ZrMoNb2N4 (space group P-6m2) was studied in DFT (PBEsol), where its elastic constant C33 equals 615.6 GPa, its elastic constant C44 equals 138.5 GPa, its Poisson's ratio (Hill average) equals 0.278, its longitudinal speed of sound in a polycrystal equals 8.073 km/s, its transverse speed of sound in a polycrystal equals 4.477 km/s and its elastic Debye temperature equals 676.5 K.

In experiments on SiC (3C, F-43m), the Debye temperature is 1200 K (quoted as acoustic-phonon Debye temperature, approximate). In experiments on SiC (phase not stated), the Poisson's ratio is 0.17 (dense ceramic) and the transverse speed of sound is 7485 m/s (ceramic). In experiments on SiC (α, P63mc), the longitudinal speed of sound is 12200 m/s (ceramic). SiC (silicon carbide) (space group P-6m2) was studied in DFT (PBEsol), where its elastic constant C33 equals 532.0 GPa, its elastic constant C44 equals 103.0 GPa, its Poisson's ratio (Hill average) equals 0.188, its longitudinal speed of sound in a polycrystal equals 11.59 km/s, its transverse speed of sound in a polycrystal equals 7.189 km/s and its elastic Debye temperature equals 1064 K.

Within AM05, BaMg2Sb2 (space group P-3m1) is found to have an elastic constant C33 of 69.87 GPa, an elastic constant C44 of 29.32 GPa, a Poisson's ratio (Hill average) of 0.232, a longitudinal speed of sound in a polycrystal of 4.092 km/s, a transverse speed of sound in a polycrystal of 2.417 km/s and an elastic Debye temperature of 251.1 K.

Within DFT (PBEsol), NbMoAlC (space group P-6m2) is found to have an elastic constant C33 of 321.0 GPa, an elastic constant C44 of 150.0 GPa, a Poisson's ratio (Hill average) of 0.231, a longitudinal speed of sound in a polycrystal of 7.250 km/s, a transverse speed of sound in a polycrystal of 4.287 km/s and an elastic Debye temperature of 591.1 K.

Within r2SCAN meta-GGA, Hf2TaC3 (space group P-3m1) is found to have an elastic constant C33 of 548.9 GPa, an elastic constant C44 of 225.6 GPa, a Drude plasma energy (mean over directions) of 5.263 eV, a Drude plasma energy (in the basal plane) of 5.382 eV, a Drude plasma energy (along c) of 5.018 eV and a resistivity times mean free path, ρλ (mean over directions) of 14.03 10⁻¹⁶ Ω m².

HfMoSi4 (space group P4/mmm) was studied in DFT (PBEsol), where its elastic constant C33 equals 354.6 GPa, its elastic constant C44 equals 181.8 GPa, its Drude plasma energy (mean over directions) equals 4.787 eV, its Drude plasma energy (in the basal plane) equals 5.369 eV, its Drude plasma energy (along c) equals 3.329 eV and its resistivity times mean free path, ρλ (mean over directions) equals 15.52 10⁻¹⁶ Ω m².

As measured, Si (Fd-3m) has a Poisson's ratio of 0.23 (substrate, approximate), a longitudinal speed of sound of 9 km/s (293 K) and a transverse speed of sound of 5.4 km/s. As measured, Si (diamond, Fd-3m) has a Knoop hardness of 1150 kgf/mm² (300 K). Within DFT (PBEsol), hexagonal diamond Si (space group P63/mmc) is found to have an elastic constant C33 of 211.8 GPa, an elastic constant C44 of 47.48 GPa, a Poisson's ratio (Hill average) of 0.232, a Vickers hardness (empirical estimate) of 9.207 GPa, a longitudinal speed of sound in a polycrystal of 8.659 km/s and a transverse speed of sound in a polycrystal of 5.114 km/s.

Within DFT-LDA, BeTiSi (space group P6_3/mmc) is found to have an elastic constant C33 of 195.8 GPa, an elastic constant C44 of 135.4 GPa, a Poisson's ratio (Hill average) of 0.199, a longitudinal speed of sound in a polycrystal of 8.841 km/s, a transverse speed of sound in a polycrystal of 5.419 km/s and an elastic Debye temperature of 776.1 K.